First-principles data

[RPBE//r²SCAN+rVV10] F-adsorbed Ru(0001) (θ = 15.9 F/nm², initially adsorbate-free surface), removal of one surface atom as RuF5(g), 0.76 nm² surface cell (remark: not checked against measurements; an upper bound): minimum removal energy over the sites sampled, any ligands coming from the surface = 0.45 eV
[PBEsol at r²SCAN's lattice] monoclinic zirconium dioxide (P21/c), Cl_O–H_i, charge 0, at a 3-fold site of O, C1 symmetry, local vibrational mode: the highest of 3: harmonic vibrational frequency (72-site supercell, single k-point) = 1458 cm⁻¹
[r²SCAN-D4/SMD//B3LYP-D4] oxidation of the Ge–Si bond in the SiGe cluster model GeH2(SiH3)-SiH3 by HO2⁻ in water, stepwise oxidative pathway, 1 M etchant, 3 added explicit waters (remark: this method missed its lab check; the change with temperature is unreliable; ωB97M-V's barriers for Ge and SiGe are far above those from measured etch rates): log10 of the Eyring rate constant per bond (s⁻¹) at 80 °C and 1 M etchant = 6.4
[r²SCAN] H_O (one H on an O site) in amorphous In2O3, H attached to In (1.86 Å) and a second In (2.34 Å), 2.67 Å from the closest O, charge state q = +1 (remark: a learned potential made the glass; this method's wavenumbers just missed their lab check): highest harmonic vibrational frequency of H = 1275 cm⁻¹, net Bader charge of H = -0.46 e
[r²SCAN] sinoite (disilicon dinitride oxide), point defect B_Si, charge -1, C1 symmetry, local vibrational mode: the 3rd highest of 3, in a phonon gap (remark: its lab check passed, but had no case like this; may lie within the host's longitudinal optical band): harmonic vibrational wavenumber = 788 cm⁻¹, ω_harm (defect B: ¹¹B → ¹⁰B) = 805 cm⁻¹
[PBE0-D3(BJ)/SMD//B3LYP-D4 with 12 explicit outer waters] the aqueous equilibrium [Co(H2O)6]³⁺ + C2O4²⁻ ⇌ [Co(C2O4)(H2O)4]⁺ + 2 H2O, ligand, in any protonation state: oxalate (remark: the same calculation in ωB97M-V/SMD missed its lab check; the method's mean absolute error on like measurements is 2.2 log units): common logarithm of the equilibrium binding constant at 25 °C = 14.6
[ωB97M-V//ωB97X-D3(BJ)] the gas-phase abstraction Cu(dmap)2 + H → Cu(CH3N(CH2)CH2CH(CH3)O)(dmap) + H2, dmap: 1-dimethylamino-2-propoxide (remark: this method missed its lab check on transition metals' reaction enthalpies): Δ_rH(298 K) = -97.8 kJ mol⁻¹, reaction Gibbs energy Δ_rG at 100 °C and 1 bar = -103.1 kJ mol⁻¹, reaction Gibbs energy Δ_rG at 200 °C and 1 bar = -104.4 kJ mol⁻¹, reaction Gibbs energy Δ_rG at 300 °C and 1 bar = -105.7 kJ mol⁻¹, reaction Gibbs energy Δ_rG at 400 °C and 1 bar = -107.0 kJ mol⁻¹
[rev-vdW-DF2] the reaction Al(N(CH3)2)2Br* → Al(N(CH3)2)Br* + N(CH3)2* on Al-terminated Al3Ta(110): length of the breaking Al-N bond in the transition state = 2.88 angstrom, modulus of the imaginary harmonic frequency of the transition structure on a rigid slab = 177 cm⁻¹, q_Bader(ads) at the TS = -1.20 e, ZPE(TS) − ZPE(reactant state) = -0.04 eV
[r²SCAN + T-matrix and Boltzmann transport] diamond cubic silicon (Fd-3m), point defect Er_Si, q = +1, Er relaxed off-site, no electron–phonon scattering, defect density 1e20 cm⁻³ (remark: this method missed its lab check on dopants that give free carriers; rough, as its electronic state depends on the k-points; sensitive to a small gap between the defect's levels): mean phonon-defect scattering rate at 1 THz (force-constant perturbation only) = 0.37 ns⁻¹, mean phonon-defect scattering rate at 1.5 THz (force-constant perturbation only) = 2.0 ns⁻¹, mean phonon-defect scattering rate at 2 THz (force-constant perturbation only) = 8.7 ns⁻¹, mean phonon-defect scattering rate at 3 THz (force-constant perturbation only) = 80 ns⁻¹, mean phonon-defect scattering rate at 4 THz (force-constant perturbation only) = 190 ns⁻¹, mean phonon-defect scattering rate at 6 THz (force-constant perturbation only) = 140 ns⁻¹
[r²SCAN-D4//ωB97X-D3(BJ)] cleavage of the GeClI2–Cl bond in gas-phase GeCl2I2 (remark: not checked against measurements): ΔE_diss(0 K) = 3.47 eV
[RPBE + dilute-defect thermodynamics] OsSi (osmium monosilicide) (Pm-3m), point defect V_Si (remark: the same calculation in r2SCAN missed its lab check on diffusion in compounds; uses lower magnetic states in which it wasn't relaxed): effective formation energy at 300 °C in the stoichiometric crystal = 0.97 eV, apparent defect formation energy at 300 °C, 0.2 at.% excess Os = 0.00 eV, apparent defect formation energy at 300 °C, 0.2 at.% excess Si = 1.93 eV
[PBEsol on r²SCAN+rVV10 geometries] Ruddlesden-Popper-type Sr2TiO4 with 1 La and 1 Sc substituting for Sr and Ti, respectively, per 4 formula units, lowest arrangement found, stress-free, space group P1, the ideal Ruddlesden-Popper cell's axes a ≤ b (remark: not checked against measurements): avg. Ti Born effective charge (BEC, aa component) = 6.60 e, mean titanium dynamical effective charge along the b axis = 6.65 e, average Born effective charge of Ti along the c axis = 5.02 e, avg. Sc Born effective charge (BEC, aa component) = 4.72 e, mean scandium dynamical effective charge along the b axis = 4.90 e, average Born effective charge of Sc along the c axis = 3.71 e
[ωB97M-V//ωB97X-D3(BJ)] the gas-phase dissociation CrO2Cl(NH2)⁺ → CrO2(NH2) + Cl⁺ (remark: not checked against measurements; unsure, as CCSD(T) disagrees; the double hybrid and the other functionals disagree): 0 K dissociation energy = 5.53 eV
[rev-vdW-DF2] reaction Mo((CH3)3CNH)(NH2)* → Mo((CH3)3CNH2)(NH)* on Mo/N-terminated β-Mo2N(001) (remark: this method puts whole depositions too far uphill; the program warned about an electronic state): Δ_rE for separately adsorbed species = 0.97 eV
[transition-state theory on r²SCAN+rVV10] bare Mo(110), bis(diethylamino)silane adsorbed, 1.12 nm² cell (remark: crowded by its periodic images): Arrhenius E_a for molecular desorption at 250 °C = 3.63 eV, log10(A_des / s⁻¹) for molecular desorption at 250 °C = 20.5, log10 of the molecular desorption rate constant in s⁻¹ at 150 °C = -22.8, log10 of the molecular desorption rate constant in s⁻¹ at 250 °C = -14.5, log10 of the molecular desorption rate constant in s⁻¹ at 350 °C = -8.9, log10 of the molecular desorption rate constant in s⁻¹ at 450 °C = -4.9
[r²SCAN on r²SCAN+rVV10 geometries] β-Si3N4(0001) with 6.0 NH2 and 6.0 NH per nm², surface N atom (bonded to H and Si, and to Si of the adsorbate; donating an H bond to N; level with the adsorbate-free surface's top heavy atom) beside the adsorbed product of the step N-H* + Si2H6 → N-SiH3* + SiH4, coverage 0.67 per nm² (remark: the product may have lower forms): ground-state partial charge on N from Bader analysis = -2.03 e, Bader atomic charge q(N) in the core-hole final state, hole charge counted = -1.60 e
[HSE06 on r²SCAN geometries] amorphous In-Ga-Zn oxide (In:Ga:Zn = 1:1:2), Zn atom (bonded to 4 O at 1.86 to 2.06 Å), defect-free, quenched sample 6 (remark: such values missed their lab check; a learned potential made the glass): C_Q (e²qQ/h) of ⁶⁷Zn = -28.0 MHz
[HSE06 on r²SCAN geometries] amorphous In-Zn oxide (In:Zn = 1:1), Zn atom (neighbours O at 1.92, 1.98, 1.98 and 2.02 Å; nearest metal Zn at 3.06 Å; 4.19 Å from the defect) at interstitial H (charge 0; as H on metal; nearest metals Zn at 1.7 Å, In at 2.1 Å, In at 2.4 Å, In at 3.0 Å and In at 3.3 Å) (remark: a learned potential made the glass; the structure isn't a minimum in HSE06; this form is never the stable one in HSE06): site-projected s spin magnetisation (PAW sphere) = -0.002 electrons, p-projected spin density integrated over the atomic PAW sphere = 0.001 electrons, d-orbital spin population in the atom's PAW sphere = 0.006 electrons
[r²SCAN+rVV10] VCp2 adsorbed on hydroxylated α-Al2O3(0001), with 15.3 bridging OH per nm², molecularly adsorbed at 0.73 per nm²: surface deformation energy = 0.02 eV, molecular deformation energy on adsorption = 0.01 eV, adsorbate-surface interaction energy relative to the deformed fragments = -0.81 eV, nonlocal dispersion component of E_ads = -0.44 eV
[PW6B95-D3(BJ)//ωB97X-D3(BJ)] intermediate of the gas-phase ligand exchange Cu(P(CH3)3)Cp + AlH3 → CuH(P(CH3)3) + AlH2Cp, spin singlet, original and newly formed bonds coexisting (remark: not checked against measurements): relative enthalpy at 298 K (vs. separated reactants) = -105.8 kJ mol⁻¹
[GGA-PBEsol] ZrO2:Ca (Pca2₁, 3.12% cation-site substitution, 1.56% of O sites vacant for charge balance), Zr31CaO63 SQS (one configuration), (111) film, in-plane strain +2% biaxial, single domain, long axis labelled 1, polarization axis labelled 3 with its sense taken from the fluorite parent (remark: not checked against measurements): e33 = -1.18 C/m2, e31 = -1.71 C/m2, e32 = -1.86 C/m2, e15 = -0.29 C/m2, e24 = 0.83 C/m2
[r²SCAN] a-In-Zn-O (cation ratio In:Zn = 1:3), O atom (bonded to 4 Zn; 2.55 Å from the defect) at interstitial H (charge -1; as H on metal; nearest metals Zn at 1.7 Å, Zn at 1.7 Å, Zn at 2.6 Å, Zn at 2.6 Å and Zn at 2.7 Å) (remark: such values missed their lab check; a learned potential made the glass; usually not the lowest form at this charge): ¹⁷O quadrupolar coupling constant C_Q = -1.33 MHz, electric field gradient asymmetry parameter = 0.75
[r²SCAN] F_O in amorphous Ga-Zn oxide (Ga:Zn = 1:2), threefold O site in the pristine host with Ga at 1.82 Å and Zn at 1.92 and 1.99 Å, E_F = E_C, ½F2 and ½O2 as references (remark: a learned potential made the glass; not checked against measurements; one site in one model): energy of formation for charge state +1 = -0.86 eV
[LDA] polar orthorhombic (Pca21) HfO2 with Y on 6.25% of the cation sites and compensating vacancies on 1.56% of the O sites, (001) film at -3% biaxial strain, one quasi-random Hf30Y2O63 cell, single domain, axis 1 the long one and 3 along the polarization as counted from fluorite (remark: not checked against measurements): elastic stiffness constant C44 = 93 GPa, elastic stiffness constant C55 = 100 GPa, elastic stiffness constant C66 = 147 GPa